First-principles data

an excess Ba atom dissolved in fluorosilicate glass (SiOF) at 7% F (q = 0, average of the lowest-energy sites of the cells) was studied in DFT (r2SCAN) (remark: this method missed its lab check; the glass is a bond-switching model), where its NN distance around Ba equals 2.30 Å.